Q: What does PBEsol give for the (010) surface of NbV [Cmmm] (13.9 Å film)?
A: The WF is 4.1 eV.

Task: estimate the r2SCAN result for a (100)-oriented LaNiBN surface [P4/nmm, No. 129] (slab thickness = 3.8 Å).
Answer: WF 2.7 eV

Task: estimate the RPBE result for a (0001)-oriented C40 tungsten disilicide surface (slab thickness = 4.4 Å).
Answer: WF 4.3 eV
Measurements on WSi2 (I4/mmm) find a work function of 4.62 eV.

Task: estimate the PBE result for a (110) film of CoFe (about 10 Å thick, with Ga for the outermost Fe).
Answer: WF 4.6 eV

Task: estimate the PBEsol result for a (010)-oriented TiCoSi surface [Pnma, No. 62] (slab thickness = 7.3 Å).
Answer: WF 4.6 eV

Q: What does r2SCAN+SOC give for a (110)-oriented RuPdZnPb surface [P4mm, No. 99] (slab thickness = 6.8 Å)?
A: The WF is 4.4 eV.

Task: estimate the PBEsol result for Sc on the vanadium site in a sheet of vanadium tetrafluoride (site fraction 1/4).
Answer: WF 7.8 eV

Q: What does PBE give for the (100) surface of IrCo4 [C2/m] (7.3 Å film)?
A: The WF is 4.5 eV.